Within HSE06 on r²SCAN geometries, an O atom (neighbours Ga at 1.89 Å (which has 4 O), Ga at 2.04 Å (5 O), Zn at 2.08 Å (4 O), Zn at 2.16 Å (4 O); 3.71 Å from the defect) at an O vacancy (charge +2; the missing O was bonded to 1 Ga and 2 Zn; nearest metals Zn at 2.3 Å, Zn at 3.0 Å, Ga at 3.4 Å, Zn at 3.5 Å and Ga at 3.6 Å) in amorphous InGaZnO4 (remark: such values missed their lab check; a learned potential made the glass; includes a lasting rearrangement of the glass; the sign means little, as η is near 1) is found to have a quadrupole coupling C_Q of ¹⁷O of 2.83 MHz and a field-gradient asymmetry η of 0.91.